With r2SCAN+rVV10, we obtain for vanadium- and lithium-doped TiO₂ anatase (3 V and 1 Li in place of titanium in 16 formula units) (energetically preferred among sampled configurations, mechanically free, P1 structure, axes a ≤ b of the anatase parent cell) (remark: not checked against measurements; includes local shifts around the defects) a mean Ti polar displacement ⟨ua⟩ of 0.005 Å, a mean Ti polar displacement along the b axis of 0.010 Å and a c component of the average Ti polar displacement of 0.010 Å. Calculations on perovskite BaTiO₃ with 2 K on the Ba site and 2 Ta on the Ti site in 8 formula units (unstressed Cm phase, single quasi-random configuration, pseudocubic frame with a ≤ b ≤ c) with r2SCAN+rVV10 (remark: not checked against measurements; includes local shifts around the defects) yield a mean Ti polar displacement ⟨ua⟩ of 0.089 Å, a mean Ti polar displacement along the b axis of 0.089 Å and a c component of the average Ti polar displacement of 0.137 Å. Calculations on a rutile TiO₂ supercell (16 formula units) with 1 La and 1 V substituting for Ti atoms (minimum-energy configuration among those examined, no residual stress, sp. gr. P1, rutile parent-cell axes (a ≤ b)) with LDA (remark: not checked against measurements; the rutile cell is partly reconstructed; the rutile cell can't hold a distortion that may lower it; undoped rutile TiO2 comes out much too soft; includes local shifts around the defects) yield a mean Ti polar displacement ⟨ua⟩ of 0.008 Å, a mean Ti polar displacement along the b axis of 0.026 Å and a c component of the average Ti polar displacement of 0.020 Å. Calculations on perovskite BaTiO₃ with 2 Nd substituting for Ba and 1 Ba vacancy per 8 formula units (lowest-energy config. found, stress = 0, SG P4mm, pseudocubic a ≤ b ≤ c) with PBEsol (remark: not checked against measurements; includes local shifts around the defects) yield a mean Ti polar displacement ⟨ua⟩ of 0.000 Å, a mean Ti polar displacement along the b axis of 0.000 Å and a c component of the average Ti polar displacement of 0.156 Å. With LDA, we obtain for perovskite-type BaTiO₃ incorporating 1 Al on the Ti sublattice and 1 H in the interstices per 8 formula units (lowest-energy config. found, stress = 0, SG P1, pseudocubic a ≤ b ≤ c) (remark: not checked against measurements; includes local shifts around the defects) a mean Ti polar displacement ⟨ua⟩ of 0.008 Å, a mean Ti polar displacement along the b axis of 0.064 Å and a c component of the average Ti polar displacement of 0.110 Å. Calculations on a (001) superlattice composed of the perovskites SrTiO₃ and CaTiO₃ (3:1 layering, zero stress, Pmc21, pc axes labelled a ≤ b) with r2SCAN+rVV10 (remark: not checked against measurements; omits the quantum motion that keeps real SrTiO3 non-polar) yield a mean Ti polar displacement ⟨ua⟩ of 0.040 Å, a mean Ti polar displacement along the b axis of 0.040 Å and a c component of the average Ti polar displacement of 0.000 Å. Calculations on anatase-type TiO₂ with Ti-site co-doping by 1 Nd and 1 Ta per 16 formula units (lowest-energy config. found, stress = 0, SG Pm, ideal anatase axes a ≤ b) with LDA (remark: not checked against measurements; functionals disagree on whether it's polar; includes local shifts around the defects) yield a mean Ti polar displacement ⟨ua⟩ of 0.020 Å, a mean Ti polar displacement along the b axis of 0.000 Å and a c component of the average Ti polar displacement of 0.031 Å. With r2SCAN+rVV10, we obtain for anatase TiO2 with 1 Sc for Ti and 1 interstitial Li in 16 formula units (lowest arrangement found, stress-free, space group Pmm2, the ideal anatase cell's axes a ≤ b) (remark: not checked against measurements; includes local shifts around the defects) a mean Ti polar displacement ⟨ua⟩ of 0.000 Å, a mean Ti polar displacement along the b axis of 0.000 Å and a c component of the average Ti polar displacement of 0.002 Å.